First-principles data

When a neutral zinc vacancy in CdZnS2 (space group P3m1, trigonal) (supercell of 36 atoms) is calculated with r²SCAN, the mean outward shift of the defect site's first shell of neighbours is 0.063 Å and the largest shift of a host atom is 0.233 Å. We ran GGA-PBEsol on a neutral hafnium vacancy in HfTi2N3 (space group I4/mmm, tetragonal) (supercell of 30 atoms) and found that its mean outward shift of the defect site's first shell of neighbours is 0.076 Å and its largest shift of a host atom is 0.128 Å. When a neutral N vacancy in Hf2Zr2C3N (space group R-3m) (32-atom cell) is calculated with GGA-PBEsol, the mean outward shift of the defect site's first shell of neighbours is 0.051 Å and the largest shift of a host atom is 0.052 Å. We ran rev-vdW-DF2 on a neutral Te vacancy (next to 3 Bi and 3 Sn) in SnBiSbTe4 (space group R3m) (28-atom cell) and found that its mean outward shift of the defect site's first shell of neighbours is -0.138 Å and its largest shift of a host atom is 0.216 Å. When a neutral arsenic-on-silver antisite defect in Ca3Ag3PAs2 (space group P3, trigonal) (supercell of 27 atoms) is calculated with GGA-PBEsol, the mean outward shift of the defect site's first shell of neighbours is 0.026 Å and the largest shift of a host atom is 0.198 Å. When a neutral tantalum vacancy in LiNbO3-type LiTaO3 (supercell of 40 atoms) is calculated with GGA-PBEsol, the mean outward shift of the defect site's first shell of neighbours is 0.264 Å and the largest shift of a host atom is 0.708 Å. We ran GGA-PBE on a neutral carbon vacancy (next to 6 Hf) in Hf3WC4 (space group R-3m, rhombohedral) (supercell of 32 atoms) and found that its mean outward shift of the defect site's first shell of neighbours is 0.065 Å and its largest shift of a host atom is 0.083 Å. We ran GGA-PBE on a neutral scandium vacancy (site 1 of 3) in YSc3O6 (space group R3, rhombohedral) (supercell of 40 atoms) and found that its mean outward shift of the defect site's first shell of neighbours is 0.284 Å and its largest shift of a host atom is 0.395 Å. When a neutral germanium-on-hafnium antisite defect in scheelite-type HfGeO4 (supercell of 24 atoms) is calculated with GGA-PBEsol, the mean outward shift of the defect site's first shell of neighbours is -0.034 Å and the largest shift of a host atom is 0.184 Å. We ran GGA-PBE on a neutral niobium vacancy in A15 Nb3Os (supercell of 32 atoms) and found that its mean outward shift of the defect site's first shell of neighbours is -0.032 Å and its largest shift of a host atom is 0.265 Å. When a neutral O vacancy (next to 1 Ge) in MgGeFe4O8 (space group F-43m) (28-atom cell) is calculated with GGA-PBEsol (remark: doubtful: the result may have an error that comes from the set-up or the analysis), the mean outward shift of the defect site's first shell of neighbours is -0.178 Å. When a neutral chlorine vacancy in rock-salt LiCl (supercell of 54 atoms) is calculated with GGA-PBE, the mean outward shift of the defect site's first shell of neighbours is -0.025 Å and the largest shift of a host atom is 0.025 Å. When a neutral Sc vacancy in In2ScGaO6 (space group R3) (40-atom cell) is calculated with GGA-PBEsol, the mean outward shift of the defect site's first shell of neighbours is 0.170 Å and the largest shift of a host atom is 0.274 Å. We ran PBE+D3(BJ) on a neutral tin-on-titanium antisite defect in TiSnS3Se (space group P3m1, trigonal) (supercell of 24 atoms) and found that its mean outward shift of the defect site's first shell of neighbours is 0.109 Å and its largest shift of a host atom is 0.192 Å. We ran GGA-PBEsol on a neutral sodium-on-lithium antisite defect in Na2LiSbO4 (space group P-6m2, hexagonal) (biaxially strained by -1% in the (0001) plane (ordered-cell indices), supercell of 32 atoms) and found that its mean outward shift of the defect site's first shell of neighbours is 0.168 Å and its largest shift of a host atom is 0.168 Å. When a neutral titanium vacancy (next to 4 C and 2 N) in Ti2CN (space group P-1, triclinic) (supercell of 32 atoms) is calculated with GGA-PBEsol, the mean outward shift of the defect site's first shell of neighbours is 0.068 Å and the largest shift of a host atom is 0.098 Å. When a neutral cobalt vacancy in CoZnSiO4 (space group Imma, orthorhombic) (supercell of 28 atoms) is calculated with GGA-PBEsol, the mean outward shift of the defect site's first shell of neighbours is 0.080 Å and the largest shift of a host atom is 0.096 Å. When a neutral molybdenum vacancy in NbMoS2Se2 (space group P-6m2, hexagonal) (supercell of 24 atoms) is calculated with rev-vdW-DF2, the mean outward shift of the defect site's first shell of neighbours is -0.023 Å and the largest shift of a host atom is 0.026 Å. We ran GGA-PBE on a neutral gallium-on-arsenic antisite defect (next to 3 Ga and 1 In) in In2GaPAs2 (space group P3m1, trigonal) (supercell of 24 atoms) and found that its mean outward shift of the defect site's first shell of neighbours is 0.023 Å and its largest shift of a host atom is 0.085 Å. We ran r²SCAN on a neutral sodium vacancy in Na2H (space group P-3m1, trigonal) (supercell of 27 atoms) and found that its mean outward shift of the defect site's first shell of neighbours is 0.210 Å and its largest shift of a host atom is 0.211 Å. When a neutral germanium vacancy in GeSi2N4 (space group Cc, monoclinic) (supercell of 28 atoms) is calculated with GGA-PBEsol, the mean outward shift of the defect site's first shell of neighbours is 0.001 Å and the largest shift of a host atom is 0.108 Å. We ran GGA-PBEsol on a neutral C-on-N antisite (next to 5 Ta) in Ta5NbC3N3 (space group Imm2) (36-atom cell) and found that its mean outward shift of the defect site's first shell of neighbours is 0.002 Å and its largest shift of a host atom is 0.063 Å. We ran GGA-PBEsol on a neutral oxygen vacancy in cubic Sc2O3 (space group Ia-3, cubic) (supercell of 40 atoms) and found that its mean outward shift of the defect site's first shell of neighbours is 0.039 Å and its largest shift of a host atom is 0.068 Å. When a neutral Sn-on-Hf antisite in Hf2Sn2S7Se (space group Cm) (24-atom cell) is calculated with r²SCAN, the mean outward shift of the defect site's first shell of neighbours is 0.021 Å and the largest shift of a host atom is 0.126 Å.